DFT results

Compound; Symmetry; Case; Method; Result
TiWN; I41md; N-site S (SN), 1 out of 10; r²SCAN+rVV10; DOS within ~0.4 eV of EF 0.499 states/eV per atom
Si5CGe4; I-4; Si-site vanadium (next to 1 C), 1 out of 15; mTASK; "total magnetization of the cell 1 μ_B; largest atomic spin magnetic moment 1.735 μ_B"
In3P2As; Pmm2; Sb substituting for As, 1 in 4; DFT-HSE06; "calculated largest Eg near the Fermi energy 0.830 eV; calculated gap between the highest occupied and lowest unoccupied levels 0.830 eV"
(010) CsRbPdSe2 surface; Imm2; 19.0 Å thick film; HSE12; ionization potential (IP) 4.6 eV